Simulation summary

Compound & Space group & Case & Theory & Remark & Result \\
\hline
layered hexagonal (held flat) Zn0.67Mg0.33O with Sc on 12.5% of the cation sites and compensating vacancies on 6.25% of the cation sites & - & stress-free, one quasi-random Zn23Mg16Sc6O48 cell & r2SCAN+rVV10 & not checked against measurements & energy relative to the wurtzite phase -15.9 meV per formula unit \\
palladium silicide & P$\bar{6}$2m, hexagonal & Fe2P-type structure, in tension along [0001], other stresses relaxed & r2SCAN & - & stiffness of the softest long-wavelength acoustic wave (at 10% tensile strain) 18.3 GPa \\
overlayer of Al$_2$O$_3$ on (001)-oriented In$_{0.5}$Ga$_{0.5}$As terminated by arsenic atoms & - & regular As-As bond with added 2 H (charge 0; 1.2 Å into the In0.5Ga0.5As from the interface; nearest its centre are As at 1.2 Å, H at 1.4 Å and In at 2.5 Å) in a stack & PBEsol on HSE06 geometries & atoms' shifts narrowly missed their lab check; one small model of the interface; the alloy is an ordered stand-in; atoms move off their sites & initial-state As 3d binding-energy shift caused by the defect (one atom 1.2 Å from the defect's centre) -0.21 eV; initial-state In 3d binding-energy shift caused by the defect (one atom 2.5 Å from the defect's centre) 0.14 eV; initial-state As 3d binding-energy shift caused by the defect (one atom 2.6 Å from the defect's centre) -0.06 eV; initial-state Ga 2p binding-energy shift caused by the defect (one atom 2.7 Å from the defect's centre) 0.09 eV; initial-state O 1s binding-energy shift caused by the defect (one atom 3.0 Å from the defect's centre) 0.03 eV; initial-state Al 2p binding-energy shift caused by the defect (one atom 3.2 Å from the defect's centre) 0.07 eV \\
HCHO(ads) → CH$_2$(ads) + O(ads) on MeCp-covered Ru(0001) (1.9 MeCp/nm²) & - & 1.59 nm² cell & r2SCAN+rVV10//rev-vdW-DF2 & not checked against measurements & reaction energy (each species adsorbed separately) -1.08 eV \\
monoclinic hafnia & P2$_1$/c, monoclinic & defect pair of an aluminum substitutional on hafnium and a niobium substitutional on hafnium, charge -1, spin 1/2, about C1 symmetry, nucleus: O with 1 Al at 2.10 Å, 2 Hf at 2.15 to 2.35 Å and 1 Nb at 2.24 Å, 2.24 Å from the atom with the most spin & DD-PBE0 on HSE06 geometries & the sign means little, as η is near 1 & quadrupole coupling eQVzz/h of ¹⁷O 1.55 MHz \\
CoSi$_2$(111) (bare, Si-Co-Si termination) & - & surface Si atom (bonded to 4 Co and Si, and to Ti of the adsorbate; 1.5 Å below the adsorbate-free surface's top heavy atom) beside reacted TiBr4 (split into Br3Ti (on Co and Si) and Br (on Co and Si)), coverage 0.91 per nm² & r2SCAN+rVV10 & other products may be lower & shortest bond length Si-Co 2.24 Å; longest bond length Si-Co 2.33 Å; bond length Si-Si 2.54 Å; bond length Si-Ti (to the adsorbate) 2.83 Å \\
amorphous InGaZnO_x (In/Ga/Zn molar ratio 4/1/1) & - & O vacancy holding one H (charge 0; as H on metal; the missing O was bonded to 3 In; nearest metals Ga at 2.0 Å, In at 2.3 Å, In at 2.3 Å, In at 2.6 Å and In at 3.7 Å) & LAK on r2SCAN geometries & not checked against measurements; a learned potential made the glass; the structure isn't a minimum in HSE06; it may ionize in a larger cell; this form is never the stable one in HSE06 & standard deviation of the whole ESR pattern from In, Ga and H hyperfine splittings 89.8 mT; standard deviation of the whole ESR pattern from In, Ga and H hyperfine splittings (without the nucleus that adds most) 18.9 mT; participation ratio of the spin (as a share of a cell of about 170 atoms) 0.037 \\
niobium trialuminide & I4/mmm, tetragonal & vacancy-mediated titanium diffusion, on Al's site, paired with a vacancy of Al & r2SCAN & not checked against measurements; an upper bound; activation energies built on it missed their lab check & migration barrier (within the (001) plane) 1.43 eV; upper bound on the migration barrier (in all three dimensions) 1.66 eV; top of the highest hop in which the guest moves (above the lowest guest-vacancy pair) 0.92 eV \\
Cl_ad on the Si-terminated Mo$_3$Si(110) slab already carrying 11.8 O adatoms per nm² & - & 1.35 nm² cell & r2SCAN+rVV10//rev-vdW-DF2 & the same calculation in rev-vdW-DF2 missed its lab check on clean surfaces; the surface itself rearranges; the layer has a lower arrangement that the search missed & adsorption energy (negative if bound) -3.54 eV \\
Mo(110)-(2×1)-O, 0.5 ML O in threefold hollow sites & - & one impact of a neutral 25 eV Ar atom, incident along the normal, aimed at a point 0.1 Å from the middle of the widest gap between the top atoms, on a line that passes 1.57 Å from Mo 0.1 Å below the top and 1.60 Å from Mo 0.1 Å below the top, slab at 0 K, depths below the host's highest atom, negative above it & r2SCAN molecular dynamics & one trajectory, not a mean & distance from the projectile to its nearest atom (at 1.2 fs) 3.78 Å; distance from the projectile to its nearest atom (at 7.1 fs) 3.35 Å; distance from the projectile to its nearest atom (at 13 fs) 2.99 Å; distance from the projectile to its nearest atom (at 19.1 fs) 2.52 Å; distance from the projectile to its nearest atom (at 25.4 fs) 2.06 Å; distance from the projectile to its nearest atom (at 31.5 fs) 1.83 Å \\
PtSSe (S-Pt-Se from the top) on ZrS$_2$ halfway between AbC AbC and AbC BcA stacking & - & sites lettered from the bottom, anions in capitals, strained to a common lattice & optB86b-vdW & not checked against measurements & electrostatic potential step (vacuum above minus below) -596.1 mV \\
amorphous gallium zinc oxide with an atomic Ga:Zn ratio of 5:1 & - & O atom (bonded to 3 Ga; to 2 Ga and 1 Zn without the defect; 2.82 Å from the defect) at an O vacancy holding one H (charge +1; as H on metal; the missing O was bonded to 3 Ga and 1 Zn; nearest metals Ga at 1.7 Å, Ga at 2.1 Å, Ga at 2.3 Å, Zn at 2.8 Å and Ga at 3.5 Å) & HSE06 on r2SCAN geometries & such values missed their lab check; a learned potential made the glass & quadrupole coupling C_Q of ¹⁷O 5.14 MHz \\
H_i near the Al$_2$SiO$_5$/GaN(0001) interface & - & 2.3 Å into the amorphous Al2SiO5 from interface 2, the N face, (000-1), of GaN against Al2SiO5, bonded to 2 O at charge +1, bonded to 1 Al at charge -1 & r2SCAN & one site in one model; the H stays a proton, with its electrons on the stack's own atoms; the same calculation in HSE06 missed its lab check & effective correlation energy U (charge 0) -3.07 eV \\
OH/NH-terminated β-Si$_3$N$_4$(0001) (6.0 OH/nm², 6.0 NH/nm²) & - & etch step (*N)2(*NH)Si(OH) + HF(g) + NH3(g) → (*N)2SiF(OH)···*NH2 + NH3(g) (HF adding across the Si-N back bond (to *NH), with NH3 as the proton's relay), 1.50 nm² cell & HSE06-D3(BJ)//r2SCAN+rVV10 & not checked against measurements; a proton is already shared or passed in the adsorbed state; the surface is metastable, as it has a lower form & co-adsorption energy of both molecules before reaction (negative if bound) -1.43 eV \\
am-In$_2$O$_3$ & - & O atom (neighbours In at 2.05 Å (which has 4 O), In at 2.09 Å (5 O), In at 2.10 Å (6 O); 2.91 Å from the defect) at an O vacancy (charge 0; the missing O was bonded to 4 In; nearest metals In at 1.9 Å, In at 2.1 Å, In at 2.3 Å, In at 2.8 Å and In at 3.9 Å) & LAK ΔSCF on r2SCAN geometries & not checked against measurements; a learned potential made the glass; the structure isn't a minimum in HSE06; it may ionize in a larger cell & core-level O 1s binding-energy shift (relative to its element's mean in the defect-free film) -0.24 eV \\
Cu adatom on free-standing 1T-phase PtSe$_2$ monolayer with a single Pt monovacancy & - & at its deepest site & r2SCAN+rVV10 & a much deeper state that heals the lattice may be missing; a lower state that displaces an atom of the sheet isn't counted & height above the sheet's mid-plane -1.27 Å; Bader charge of Cu 0.38 e; Hirshfeld moment of Cu 0.15 μB; net spin moment 1 μB; shortest Cu-Se distance 2.41 Å; shortest Cu-Pt distance 2.45 Å \\
α-AlF$_3$(01$\bar{1}$2) at the hexacoordinated surface site & - & reaction Al(tfac)2* + F* + Htfac(g) → Al(tfac)3* + HF(g) (tfac = trifluoroacetylacetonate) at a top Al atom (originally bonded to 6 F), 1.92 nm² cell & r2SCAN+rVV10 & not checked against measurements; a state may be metastable & reaction energy of the ligand's uptake 1.93 eV \\
an adlayer of EtCp on Al-terminated NiAl(100) & - & 1.0 nm² cell & rev-vdW-DF2 & at best metastable in rev-vdW-DF2; a forced packing, past saturation & work function (5.0 per nm²) 3.41 eV; mean Bader charge per adsorbate (5.0 per nm²) -1.04 e \\
α-cristobalite SiO$_2$(101) at a hydroxyl coverage of 4.9 nm⁻² (one OH per silanol Si) & - & reaction O-BEt2* + NH3 → O-BEt(NH2)* + C2H6 (co-reactant's ligand exchange; following O-H* + BEt3 → O-BEt2* + C2H6; the grafted B is bonded to one O of the surface), 1.63 nm² cell & HSE06-D3(BJ)//r2SCAN+rVV10 with a ωB97M-V cluster correction & r2SCAN+rVV10 missed its lab check on barriers & activation barrier (from the adsorbed state) 1.65 eV; transition-state energy (relative to the separated reactants) 0.80 eV; reverse barrier (from the adsorbed products) 1.96 eV \\
cubic gallium arsenide & - & defect pair of a carbon substitutional on arsenic and a sulfur substitutional on arsenic, charge 0 & r2SCAN & - & Bader charge of As (mean over 2 atoms 4.4 Å from the defect's centre) -0.68 e; Bader charge of As (mean over 2 atoms 5.2 Å from the defect's centre) -0.68 e; Bader charge of Ga (mean over 2 atoms 5.8 Å from the defect's centre) 0.66 e; Bader charge of As (one atom 5.9 Å from the defect's centre) -0.67 e; Bader charge of Ga (mean over 2 atoms 6.4 Å from the defect's centre) 0.66 e \\
aqueous cleavage of the Si-O bond of Si(OH)2-O in the ring Si(OH)2O(SiH2O)2 (a cluster model of strained SiO2) by F⁻ with NH4⁺ & - & 3 further explicit waters, etchant at 1 mol/L, its parts already together, associative path & LC-ωPBE-D3(BJ)/SMD//B3LYP-D4 & this method missed its lab check & Gibbs energy barrier at 25 °C (largest rise from the reactants or any minimum reached first) 54.0 kJ/mol; log10 of the Eyring rate per bond in s⁻¹ (25 °C, 1 mol/L of preassociated etchant) 3.3 \\
oxygen vacancy (V_O) in the vicinity of the HfSiO$_4$/Si(001) interface & - & 0.9 Å into the amorphous HfSiO4 from interface 1, the upper (001) face of Si against HfSiO4, total charge +1, reaction: among the atoms of Si-H-Si, a step that breaks Si-H and forms Si-Si, O-Hf and O-H & r2SCAN & one path at one site in one model; a more direct path may be much lower; not checked against measurements & forward barrier 1.36 eV; reverse barrier 1.47 eV \\
(0001) surface of fluorinated α-Al$_2$O$_3$, 10.2 F atoms/nm² & - & reaction Al* + 3 F* + 2 iPrOH(g) → Al vacancy + AlF(OiPr)2(g) + 2 HF(g) at a top Al atom (originally bonded to 3 F and 3 O), in a rebuilt form of the surface, 1.37 nm² cell & RPBE//r2SCAN+rVV10 & r2SCAN+rVV10 missed its lab check on which materials etch; the surface has many rebuilt forms, and lower ones may exist & overall reaction energy per atom removed 3.91 eV \\
amorphous In-Ga-Zn oxide (In:Ga:Zn = 1:2:1) & - & O atom (bonded to 1 In and 2 Ga at 1.82 to 2.26 Å), defect-free, quenched sample 6 & LAK on r2SCAN geometries & such values missed their lab check; a learned potential made the glass & quadrupole coupling C_Q of ¹⁷O 4.99 MHz \\